PBEsol+DMFT run on Al2CoIr2FeTi2 [No. 115] finished: calculated band gap = 0.00 eV
GGA-PBEsol run on Ti2CrSiC4 [No. 156] finished: calculated band gap = 0.00 eV
GW (G₀W₀@HSE06) run on AlRb3F6 [No. 139], on the lattice of Cs3AlF6 finished: calculated band gap = 9.27 eV
GW (G₀W₀@HSE06) run on Sn2Pb2SSe3 [P3m1], at 1.5 GPa finished: calculated band gap = 1.16 eV
GGA-PBEsol run on PdScNS [No. 123] finished: calculated band gap = 0.00 eV
MN15-L run on TiHfS2Se2 [No. 164] finished: calculated band gap = 0.00 eV
GGA-PBEsol run on SnC [R3m] finished: calculated band gap = 0.82 eV
optB88-vdW run on BiSn2Ag12Sb [No. 139] finished: calculated band gap = 0.00 eV
r2SCAN meta-GGA run on InAu2Gd2 [No. 127] finished: calculated band gap = 0.00 eV
WC run on Co5Cr2Ta [No. 65] finished: calculated band gap = 0.00 eV
r2SCAN+rVV10 run on AuPSe2 [No. 6] (remark: doubtful: the gap is so narrow that the bands may be crossed or inverted) finished: calculated band gap = 0.06 eV
M05-2X run on C32H30O8S2 [P-1], at 0.5 GPa finished: calculated band gap = 3.29 eV
HSE06 hybrid DFT run on Al4Ni5W [No. 123] finished: calculated band gap = 0.00 eV
r2SCAN meta-GGA run on SnSi4Ge4C [No. 8], +2.25% biaxial strain in the (100) plane, other dimensions held finished: calculated band gap = 0.00 eV
HSE06 hybrid DFT run on wurtzite MgS [No. 186] finished: calculated band gap = 4.53 eV
HSE12s run on Hf2Ti4NiSb [Pm], +0.8% biaxial strain in the (100) plane finished: calculated band gap = 0.00 eV